First-principles data

r2SCAN gives Au9Pt2Ni in C2/m, No. 12 (remark: without LO-TO splitting) a highest phonon wavenumber at q = 0 (without LO–TO splitting) of 176 cm⁻¹. PET-OMAD-S (machine-learned potential) gives Ni3Nb2Mg in P4/mmm, No. 123 (-0.8% biaxial strain in the (001) plane) (remark: without LO-TO splitting) a highest phonon wavenumber at q = 0 (without LO–TO splitting) of 285 cm⁻¹. r2SCAN predicts that TlYS2 in R-3m, No. 166 (on the lattice of YTlSe2) (remark: without LO-TO splitting) has a highest phonon wavenumber at q = 0 (without LO–TO splitting) of 245 cm⁻¹. B3LYP predicts that tungsten(VI) oxide in P-421m, No. 113 (+0.75% biaxial strain in the (001) plane) (remark: without LO-TO splitting) has a highest phonon wavenumber at q = 0 (without LO–TO splitting) of 1047 cm⁻¹.